DFT results

1. WMnCo2P2 (Pmn21), +1% biaxial strain in the (100) plane: MACE-MPA-0 (machine-learned potential) energy difference ΔE with respect to the unstrained lattice 1.828 meV/atom, average in-plane stress (tensile positive) 2.449 GPa
2. tetragonal HfNbCN (P4/mmm, no. 123), (001) plane strained biaxially by +1%: SevenNet-0 (machine-learned potential) energy difference ΔE with respect to the unstrained lattice 4.592 meV/atom, average in-plane stress (tensile positive) 6.183 GPa
3. Ag2Ni3Sn2 (Cm), -1.5% biaxial strain in the (010) plane: MACE-MPA-0 (machine-learned potential) energy difference ΔE with respect to the unstrained lattice 2.555 meV/atom, average in-plane stress (tensile positive) -1.636 GPa
4. Ga3AlSb4 (Cm), +1.2% biaxial strain in the (001) plane: PBEsol+D3(BJ) energy difference ΔE with respect to the unstrained lattice 2.512 meV/atom, average in-plane stress (tensile positive) 1.161 GPa